Simulation summary

## C4H5N3O2 (P1), at 4 GPa
HSE12 results
computed minimum direct band gap: 3.354 eV

## Mg2LaBiO6 (R3), R3 order with 25% unlike pairs
DFT (PBEsol) results
ΔE relative to the R3 ordered structure (100% unlike pairs): 37.53 meV atom⁻¹

## AsSbSeTe2, sheet
DFT (PBEsol) results
mean 2D Young's modulus: 58.07 N/m

## Pb₃MgSe₄ (#139)
GFN1-xTB (tight binding) results
frequency of the lowest Γ-point optical mode (negative values denote imaginary frequencies): 30.84 cm^-1

## Fe4CoGa5 (P4/mmm), -2% biaxial strain in the (001) plane
PBEsol+DMFT results
max. long-lived d moment (PM state): 0.700 μ_B
max. instantaneous d moment: 1.806 μ_B
quasiparticle mass enhancement factor m*/mb: 1.801

## Ti2CN (P3m1)
PET-OMat-S (machine-learned potential) results
formation enthalpy: -1.16 eV atom⁻¹

## Ta₅V₄Co (#123)
DFT (PBEsol) results
N(E) within ~0.2 eV of EF: 1.298 states/eV per atom

## zirconium(IV) molybdate (ZrMo₂O₈) (#164), +2% strain applied along the [11̄00] axis
AK13 results
electron effective mass m*: 0.97 m0

## C₆H₁₂N₂PdS₄ (#2), under 1.5 GPa
PET-OMat-S+D3(BJ) (machine-learned potential) results
volume per atom: 10.1 A^3/atom

## carbon diselenide (CSe₂) (#60)
r²SCAN+D3(BJ) results
remark: doubtful
harmonic average of the effective mass of holes over crystal directions: 0.805 m0

## Cs₃K₂AgSb₂ (#166), biaxial ε∥ = -2.4%, (101̄0) plane
HSE06 hybrid DFT results
computed electronic band gap: 1.66 eV

## Co₉ZnGa₂ (#123)
PET-OMat-S (machine-learned potential) results
elastic constant C44: 81.61 GPa
isotropic Poisson ratio (VRH): 0.366
polycrystalline longitudinal elastic wave velocity vl: 5.240 km s⁻¹
transverse wave speed cT in a polycrystalline solid: 2.405 km s⁻¹
θD from the mean sound velocity: 356.6 K

## Ta₃W₃Ti₂ (#71), under 16 GPa
DFT (PBEsol) results
volume per atom: 15.4 A^3/atom

## Zr₂TiWN₄ (#12), biaxial ε∥ = -0.5%, (100) plane
DFT (PBEsol) results
N(E) within ~0.2 eV of EF: 0.345 states/eV per atom
strain energy: 0.790 meV atom⁻¹
average in-plane normal stress (+ tensile, − compressive): -2.197 GPa

## Ca₂AlNbO₆ (#225)
DFT-LDA results
isotropic Poisson ratio (VRH): 0.259
polycrystalline longitudinal elastic wave velocity vl: 8.851 km s⁻¹
transverse wave speed cT in a polycrystalline solid: 5.047 km s⁻¹
θD from the mean sound velocity: 753.7 K

## Si2GeC3 (Cm)
r2SCAN meta-GGA results
remark: doubtful
electron effective mass m*: 0.40 m0

## AgCuAl₂S₄ (#121)
r2SCAN meta-GGA results
electron effective mass m*: 0.25 m0

## CuAlF₆ (#147)
optPBE-vdW results
remark: doubtful
harmonic average of the effective mass of holes over crystal directions: 6.381 m0
largest on-site spin moment: 0.963 μ_B

## GeSi₄ (#44)
DFT (PBEsol) results
volume per atom: 20.5 A^3/atom

## C₄Cl₃CoO₄Si (#146), under 3 GPa
HSE06+D3 results
remark: doubtful
harmonic average of the effective mass of holes over crystal directions: 7.799 m0

## willemite-II Si3N4 (I-43d), +1.5% biaxial strain in the (001) plane
DFT-LDA results
electron effective mass m*: 0.57 m0
lab value: Si3N4 (amorphous): electron mass = 0.5 m_e (film, approximate value)

## C₄Cl₃CoO₄Sn (#146)
HSE06+D3 results
unit-cell edge length a: 10.13 Å
lattice parameter c: 9.259 Å
mass per unit volume: 2.398 g/cm³
average nearest-neighbour interatomic distance: 1.555 Å

## Fe₄CuAl₅ (#123)
DFT (PBEsol) results
computed electronic band gap: 0.00 eV

## FeIr3Ga2 (P4/mmm)
DFT-LDA results
N(E) within ~0.2 eV of EF: 0.504 states/eV per atom
spin polarization P close to the Fermi level: -47.90 %
largest on-site spin moment: 3.022 μ_B